Simulation summary

Crystal & Space group & Case & Theory & Energy per atom referenced to the P4/mmm-ordered phase with 33% unlike pairs [meV atom⁻¹] \\
\hline
BaSrHf2O6 & P4/mmm & P4/mmm order with 67% unlike pairs & GGA-PBEsol & 2.022 \\